Simulation summary

crystal	symmetry	case	method	result
tetragonal CuHgZnAlTe4	I-4	H_i defect	r2SCAN+rVV10, against HSE06's band edges	defect's donor level, below the conduction-band bottom 0.89 eV; defect's acceptor level, above the valence-band top 0.63 eV; defect's deepest level, from the nearer band edge 0.63 eV; formation energy of interstitial H⁺ at the valence-band top 1.30 eV
tetragonal HgZn2BeTe4	I-42m	H_i defect	r2SCAN+rVV10, against HSE06's band edges	defect's donor level, below the conduction-band bottom 1.05 eV; defect's acceptor level, above the valence-band top 0.95 eV; defect's deepest level, from the nearer band edge 0.95 eV; formation energy of interstitial H⁺ at the valence-band top 1.14 eV
PbY6Ge2S14	P3	interstitial H	r2SCAN, against HSE06's band edges	defect's donor level, below the conduction-band bottom 1.08 eV; defect's acceptor level, above the valence-band top 1.04 eV; defect's deepest level, from the nearer band edge 1.04 eV; formation energy of interstitial H⁺ at the valence-band top 0.46 eV
tetragonal SrO2	I4/mmm	N_O defect	r2SCAN, against HSE06's band edges	defect's donor level, below the conduction-band bottom 3.50 eV; defect's acceptor level, above the valence-band top 2.79 eV; depth of N's deepest level 1.89 eV
rhombohedral Mg2Be2As2Te	R-3m	H_i defect	r2SCAN, against HSE06's band edges	defect's donor level, below the conduction-band bottom 0.94 eV; defect's acceptor level, above the valence-band top 0.30 eV; defect's deepest level, from the nearer band edge 0.30 eV; formation energy of interstitial H⁺ at the valence-band top 1.56 eV
KUVO6	P21/c	N on O's site	r2SCAN, against HSE06's band edges	defect's donor level, below the conduction-band bottom 2.34 eV; defect's deepest level, from the nearer band edge 1.75 eV; dopant acceptor level above the valence-band top 1.75 eV
BeGaAlO4	Pnma	interstitial F	r2SCAN, against HSE06's band edges	defect's donor level, below the conduction-band bottom 3.68 eV; defect's acceptor level, above the valence-band top 2.82 eV
coesite (SiO2)	-	Na_i defect	r2SCAN, against HSE06's band edges	defect's donor level, below the conduction-band bottom 1.42 eV; defect's deepest level, from the nearer band edge 1.42 eV
Cs3TaO4	Pnma	interstitial H	r2SCAN, against HSE06's band edges	defect's donor level, below the conduction-band bottom 1.48 eV; defect's acceptor level, above the valence-band top 3.68 eV; defect's deepest level, from the nearer band edge 1.48 eV; formation energy of interstitial H⁺ at the valence-band top, from H2 gas -2.23 eV
monoclinic Mg2Al2O5	C2/m	Cu_i defect	r2SCAN, against HSE06's band edges	defect's donor level, below the conduction-band bottom 1.09 eV; defect's acceptor level, above the valence-band top 5.08 eV; defect's deepest level, from the nearer band edge 1.72 eV
trigonal Sc2Ge3Br6Cl6	P-31m	Ga_Ge defect	r2SCAN+rVV10, against HSE06's band edges	defect's donor level, below the conduction-band bottom 1.36 eV; defect's acceptor level, above the valence-band top 1.57 eV; defect's deepest level, from the nearer band edge 1.36 eV
In2Ga7AlAs10	P1	interstitial H	r2SCAN+rVV10, against HSE06's band edges	defect's donor level, below the conduction-band bottom 0.73 eV; defect's acceptor level, above the valence-band top 0.59 eV; defect's deepest level, from the nearer band edge 0.59 eV; formation energy of interstitial H⁺ at the valence-band top 1.44 eV